First-principles data

amorphous HfO$_2$ surface bearing 6.7 OH groups per nm², (cyclopentadienyl)tris(dimethylamido)zirconium adsorbed on a full inhibitor layer of aniline (bound by aniline + OH* → C6H6N* + H2O; 4.2 per nm²), less one molecule per cell,, 1.19 nm² of surface per supercell; HSE06-D3(BJ)//r2SCAN+rVV10 (remark: not checked against measurements; one patch of a glass that a learned potential made); molecular adsorption energy (negative if bound) -0.87 eV